Calculated properties

Hg3S2Se (space group Cc) was studied in PET-MAD-S 1.6 (machine-learned potential), where its formation energy equals -0.24 eV per atom. Within MS-PBEl, monoclinic SrSb2 (space group P21/m, monoclinic) (remark: doubtful: it includes the strain energy of another functional's geometry) is found to have a formation energy of -0.68 eV per atom. orthorhombic SrPd2Al (space group Pmmn, orthorhombic) was studied in r2SCAN meta-GGA, where its formation energy equals -0.79 eV per atom. Within r²SCAN-L, rhombohedral CdTi2C (space group R-3m, rhombohedral) is found to have a formation energy of -0.62 eV per atom. MgAgAs-type YbPdSb was studied in LAK, where its formation energy equals -0.95 eV per atom. orthorhombic MnCu5 (space group Amm2, orthorhombic) was studied in GGA-PBEsol (remark: not the ground state), where its formation energy equals 0.11 eV per atom. Within PBEsol+D3(BJ), tetragonal CdSiN2 (space group I-42d, tetragonal) (remark: doubtful: it includes the strain energy of another functional's geometry) is found to have a formation energy of -0.71 eV per atom. monoclinic Ga2PSb (space group C2/m, monoclinic) was studied in GGA-PBEsol, where its formation energy equals -0.04 eV per atom. Within DFT-LDA, Nb2Cu (space group I4/mcm) (remark: doubtful: it includes the strain energy of another functional's geometry) is found to have a formation energy of 0.12 eV per atom. Within r2SCAN meta-GGA, Sc3Ru2Fe (space group P4/mmm) (remark: doubtful: it includes the strain energy of another functional's geometry) is found to have a formation energy of -0.36 eV per atom. Within HSE06 hybrid DFT, TaMoRh2 (space group P4/mmm) (1 + 1 superlattice) (remark: doubtful: it includes the strain energy of another functional's geometry) is found to have a formation energy of -0.40 eV per atom. Within DFT-LDA, orthorhombic MnFe2 (space group Fmmm, orthorhombic) (remark: doubtful: it includes the strain energy of another functional's geometry) is found to have a formation energy of 0.07 eV per atom. Within GGA-PBEsol, orthorhombic CuBSeS (space group I212121, orthorhombic) (1/1 superlattice) is found to have a formation energy of -0.27 eV per atom. Within HSE06 hybrid DFT, tetragonal LuSe2 (space group P4/nmm, tetragonal) (remark: doubtful: it includes the strain energy of another functional's geometry) is found to have a formation energy of -1.61 eV per atom. HfNi2Si2 (space group I4/mmm) was studied in LAK (remark: doubtful: it includes the strain energy of another functional's geometry), where its formation energy equals -0.67 eV per atom. Within LAK, monoclinic HfZrAl3 (space group C2, monoclinic) (4/4 superlattice) (remark: doubtful: it includes the strain energy of another functional's geometry) is found to have a formation energy of -0.54 eV per atom. trigonal Mg4RhNiAuAg (space group P3m1, trigonal) (3/3 superlattice) was studied in r2SCAN meta-GGA, where its formation energy equals -0.35 eV per atom. monoclinic MgMnMo2O8 (space group P2, monoclinic) (1/1 superlattice) was studied in WC (remark: doubtful: it includes the strain energy of another functional's geometry), where its formation energy equals -2.10 eV per atom. Within GGA-PBEsol, L12 TaRh3 is found to have a formation energy of -0.62 eV per atom. Within BEEF-vdW, hexagonal Mn6CoNi (space group P-6m2, hexagonal) (2/2 superlattice) (remark: doubtful: it includes the strain energy of another functional's geometry) is found to have a formation energy of 0.08 eV per atom. Within HSE06 hybrid DFT, rhombohedral V3Mo3Sn2 (space group R32, rhombohedral) (1/1 superlattice) (remark: doubtful: it includes the strain energy of another functional's geometry) is found to have a formation energy of -0.12 eV per atom. Within PET-OMat-S (machine-learned potential), tetragonal CaMgGeSiN4 (space group I-4, tetragonal) (1/1 superlattice) is found to have a formation energy of -0.91 eV per atom. cubic Pt6SnPb (space group Fm-3m, cubic) (1/1 superlattice) was studied in HSE06 hybrid DFT (remark: doubtful: it includes the strain energy of another functional's geometry), where its formation energy equals -0.41 eV per atom. Within PET-MAD-S 1.6 (machine-learned potential), InGa2As2Sb (space group Imm2) is found to have a formation energy of -0.32 eV per atom.